Ti3N2H in R3m, #160 / r2SCAN meta-GGA / magnetic moment: 0.00 μB/atom